DFT results

When intergranular diffusion of Hf along the Σ5 (310)[001] symmetrical tilt boundary in fcc Cu is calculated with RPBE (remark: the same calculation in r2SCAN missed its lab check), the migration barrier of the Hf_Cu–V_Cu complex in the [001] direction is 1.26 eV and the migration barrier of the Hf_Cu–V_Cu complex in the [1-30] direction is 1.32 eV.